isotropic Eliashberg theory in r2SCAN run on Y3AlSi5 (I41md), spin-orbit: if heavy finished: isotropic Eliashberg Tc (r2SCAN, SOC-corrected where applicable) = 5.4 K